Simulation summary

Formula & Space group & Theory & Result \\
\hline
Fe13Si3 & Amm2 & r²SCAN & Fe–Si nearest-neighbor distance 2.40 Å; Fe–Fe nearest-neighbor distance 2.43 Å \\
Fr2Rh3Se4 (francium rhodium selenide) & Fmmm & r2SCAN+rVV10 & Bader volume averaged over Fr sites 39.2 Å3; Bader volume averaged over Rh sites 19.9 Å3; Bader volume averaged over Se sites 29.0 Å3 \\
HfSe5 (hafnium selenide) & Cmcm & r2SCAN+rVV10 & reflectance trough wavelength 700 nm; reflectivity at the dip 41 % \\
Pd9AuSb2 & P4/mmm & r²SCAN & density of states at the Fermi energy 0.46 per eV per atom \\
ZrInBi2 & P4/mmm & r2SCAN+rVV10 & formation enthalpy -0.2 eV per atom \\
C14H18Br2N2O2 & P21/c & r2SCAN+rVV10 & mean Bader charge on carbon atoms 0.27 e; mean Bader charge on hydrogen atoms 0.10 e; mean Bader charge on oxygen atoms -1.24 e; mean Bader charge on nitrogen atoms -1.34 e; mean Bader charge on bromine atoms -0.20 e \\
Ba3LaNb3O12 & R3m & r2SCAN with spin–orbit coupling & valence-band spin-splitting energy 0.00 meV; conduction-band spin splitting 0.00 meV; conduction-band spin-splitting coefficient α 0.09 eV Å \\
Tl2Fe2Cl7 (thallium iron chloride) & Cm & r2SCAN+U+rVV10 & electron effective mass along a direction 4° from the reciprocal axis c* 8.9 mₑ; b-axis electron effective mass 28 mₑ; effective electron mass at 4° to the a direction 37 mₑ \\
CdGa2Te2Se2 & C2 & HSE & calculated band gap 2.0 eV \\
Ba2MgIr4Si4 & Cmcm & r²SCAN & abs(C_Q) for Mg 15.7 MHz; highest Mg NQR frequency 4.64 MHz \\
MgCoB4 (magnesium cobalt boride) & Pbam & r²SCAN & formation enthalpy -0.2 eV per atom \\
Fr2NaPuCl6 (francium sodium plutonium chloride) & Fm-3m & r2SCAN+rVV10 & CBM effective mass 38.00 mₑ \\